DFT results

SiMe3(OMe) adsorbed on Mo(110), with half a layer of O in threefold hollows (2×1), coverage 0.89 per nm², intact by r2SCAN+rVV10 (remark: at best metastable, as a reacted form is lower in r2SCAN+rVV10) -> shortest bond from adsorbate O to surface Mo 2.47 angstrom, largest change in Si-O bond length on adsorption 0.076 angstrom, largest change in C-O bond length on adsorption 0.031 angstrom, largest change in C-H bond length on adsorption 0.012 angstrom